monoclinic hafnium(IV) oxide, Al_Hf-Ba_Hf complex / DFT-HSE06 / spin magnetic moment in the -3 charge state: 0 Bohr magnetons